Computed values

Calculations on RuCo₂PtAl₄ [R3̄m] with DFT-PBEsol yield a volume of 12.5 Å³/atom.

Calculations on Pt₂PdTe₆ [P3̄1m] with r2SCAN+SOC (remark: doubtful: it includes the strain energy of another functional's geometry) yield a ΔHf of -0.38 eV/atom.

Calculations on a neutral Se vacancy (next to 4 Cu) in Cu₄TeSe₅ [Pmmn] (40-atom host supercell) with DFT-r2SCAN yield a DOS within ~0.4 eV of EF of 0.502 states/eV per atom.

Calculations on the (100) surface of Y2Zn2Al [P4/mbm] (10.4 Å film) with HSE12 yield a workfunction of 2.92 eV.

With DFT-r2SCAN, we obtain for a neutral In vacancy (site 3 of 6) in In₆N₅As [P3m1] (36-atom supercell, referenced to the pure elements) a formation energy of 5.20 eV.

Calculations on Mg-site Li in Mg₂RuH₄ [Cmcm] (on 1 of 16 sublattice sites) with r2SCAN+D3(BJ) yield a calculated largest eigenvalue gap in the neighborhood of the Fermi level of 1.059 eV and a calculated HOMO-LUMO gap of 0.000 eV.

Calculations on a (100) slab of K₂NaScF₆ (thickness ≈ 12 Å, H substituted for the outermost F) with HISS yield a calculated lowest direct band-gap energy E_dir of 4.719 eV.

Calculations on In-site Ga in Ag₃In [I4/mmm] (12.5% Ga-doped) with DFT-HSE06 (remark: doubtful: the k-mesh, or the interpolation on it, may be too coarse) yield a DOS within ~0.4 eV of EF of 0.256 states/eV per atom.

Calculations on TiMnIrSn [F4̄3m] with DFT-PBEsol yield a minimum optical phonon frequency ω_min at the Γ point (imaginary modes negative) of 194.0 cm⁻¹.

Calculations on Fe-site Os in MnFeGe [Pmmn] (on 1 of 8 sublattice sites) with PET-OMat-S (machine-learned potential) yield a ΔE_sub of 0.85 eV.

Calculations on Pt2Te3 [C2/m] with r2SCAN-L yield a DOS within ~0.4 eV of EF of 0.346 states/eV per atom.

Calculations on vanadium-site Ni in scheelite scandium orthovanadate (on 1 of 4 sublattice sites) with DFT-HSE06 (remark: doubtful: it includes the strain energy of another functional's geometry) yield a ΔE_sub of 9.67 eV.